r²SCAN+U+rVV10 gives tetragonal MoO(PO4) in No. 85 a shear modulus of 56 GPa and a Young's modulus of 131 GPa. DFT (r2SCAN) gives orthorhombic BaMgF4 in No. 36 an electronic permittivity by r2SCAN of 2.23.